DFT results

- α-cristobalite SiO2(101) with 4.9 single silanols per nm², band of the torsion of OH bonded to Si (one mode per cell) at the reacting site after the step Hf-O-H* + AlMe3 → Hf-O-AlMe2* + CH4 (earlier: HfCl4 binds at O-H and loses Cl as HCl, then H2O replaces the grafted group's Cl with OH, releasing HCl (three times)), 1.6 nm² cell: PBEsol (remark: not checked against measurements; the product may have lower forms) infrared intensity (per cell, field normal to the surface) 23 km/mol